First-principles data

crystal, space group, case, theory, remark, result
TiFe3Co2, Cmmm, -1% biaxial strain in the (010) plane, EAM (force field), -, strain energy Es 2.470 meV atom⁻¹; mean biaxial stress (tension positive) -3.339 GPa
AgTe2Se, "I4/mmm, tetragonal", "uniaxial [001] strain of -4.5%, laterally clamped", PBEsol, doubtful, strain energy Es 18.82 meV atom⁻¹
ZrNb7, "P2/m, monoclinic", -1.5% isotropic strain within the (100) plane, PBEsol, doubtful, strain energy Es 3.458 meV atom⁻¹
Ga3Al3N4As2, "Pmm2, orthorhombic", uniaxial strain ∥ [010]: +2%, PET-MAD-S 1.6 (machine-learned potential), -, strain energy Es 2.623 meV atom⁻¹; uniaxial normal stress (compression negative) 3.041 GPa